Simulation summary

| compound | symmetry | theory | result |
|---|---|---|---|
| monoclinic CsNaZn3O4 | Cm, monoclinic | DFT-r2SCAN | average Bader volume per Cs atom 27.7 Å^3; average Bader volume per Na atom 8.2 Å^3; average Bader volume per Zn atom 11.2 Å^3; average Bader volume per O atom 14.5 Å^3 |
| BaAg2ThI8 | P-1 | r2SCAN+rVV10 | average Bader volume per Ag atom 25.4 Å^3; average Bader volume per Ba atom 30.0 Å^3; average Bader volume per Th atom 23.0 Å^3; average Bader volume per I atom 50.4 Å^3 |
| monoclinic Au6GaAl2 | C2/c, monoclinic | DFT-r2SCAN | average Bader volume per Au atom 21.9 Å^3; average Bader volume per Ga atom 12.8 Å^3; average Bader volume per Al atom 6.6 Å^3 |
| triclinic C4H7N5O | P-1, triclinic | r2SCAN+rVV10 | average Bader volume per C atom 6.1 Å^3; average Bader volume per H atom 4.2 Å^3; average Bader volume per O atom 17.6 Å^3; average Bader volume per N atom 14.0 Å^3 |
| CaAg2Zn | Pnma | DFT-r2SCAN | average Bader volume per Ca atom 14.6 Å^3; average Bader volume per Ag atom 25.0 Å^3; average Bader volume per Zn atom 17.3 Å^3 |
| Ti3V2B6 | Cmmm | DFT-r2SCAN | average Bader volume per Ti atom 8.6 Å^3; average Bader volume per V atom 10.0 Å^3; average Bader volume per B atom 9.6 Å^3 |
| Mg3In6Ga2 | I4/mmm | DFT-r2SCAN | average Bader volume per Mg atom 8.6 Å^3; average Bader volume per In atom 30.8 Å^3; average Bader volume per Ga atom 28.5 Å^3 |
| tetragonal Pd14PtZn | P4/mmm, tetragonal | DFT-r2SCAN | average Bader volume per Pd atom 15.0 Å^3; average Bader volume per Pt atom 16.7 Å^3; average Bader volume per Zn atom 11.1 Å^3 |
| cubic Y3Pd20P6 | Fm-3m, cubic | DFT-r2SCAN | average Bader volume per Y atom 14.2 Å^3; average Bader volume per Pd atom 16.8 Å^3; average Bader volume per P atom 12.4 Å^3 |
| trigonal Pt2IrTe6 | P-31m, trigonal | r2SCAN+rVV10 | average Bader volume per Pt atom 21.1 Å^3; average Bader volume per Ir atom 20.3 Å^3; average Bader volume per Te atom 26.6 Å^3 |
| BaLaInS4 | P21/m | r2SCAN+rVV10 | average Bader volume per Ba atom 27.4 Å^3; average Bader volume per La atom 21.5 Å^3; average Bader volume per In atom 17.0 Å^3; average Bader volume per S atom 31.5 Å^3 |
| rhombohedral AgBi2VO6 | R3, rhombohedral | DFT-r2SCAN | average Bader volume per Ag atom 18.6 Å^3; average Bader volume per Bi atom 18.3 Å^3; average Bader volume per V atom 6.7 Å^3; average Bader volume per O atom 13.0 Å^3 |